Crystal; Space group; System; Method; Result
TaNb2Si3Ge3; C2; -; r2SCAN; average Ta-site bond length (10 nearest neighbors) 2.751 Å
C5H5NO; P41212; under 2 GPa; r2SCAN+D3(BJ); calculated smallest direct gap 3.401 eV
CS14; R-3m; -; HSE06+D3; lowest optical phonon frequency at Γ (imaginary shown as negative) 27.22 cm⁻¹
BiAsSe; Pnma; -; PBEsol; N(E) within ~0.4 eV of EF 0.135 states/eV per atom
Sc2Rh4ZnPb; R-3m; -; PET-OMat-S (machine-learned potential); compression modulus 144 GPa
zirconium aluminum silicide Zr5Al2Si3; R-3m; -; PBEsol; V/N 20 Å^3/atom
ZrSe2; R-3m; -; LDA; "modulus of rigidity (Hill average) 12.81 GPa; Hill-averaged Young's modulus 34.27 GPa; C11 112.5 GPa; C12 23.64 GPa; C13 11.93 GPa"
intermetallic NbMn8Ru3; P3m1; -; r2SCAN; N(E) within ~0.4 eV of EF 1.072 states/eV per atom
SbNiF6; R-3; under 6 GPa; PBEsol; magnetic moment 0.2 μB per atom
GeP2; Pa-3; -; PBEsol; N(E) within ~0.4 eV of EF 0.250 states/eV per atom
Zn2Al2N2SO; Pm; -; SevenNet-l3i5 (machine-learned potential); formation energy from the elements -1.1 eV atom⁻¹
sodium scandium telluride NaScTe2; P63/mmc; -; HSE12s; calculated smallest direct gap 2.230 eV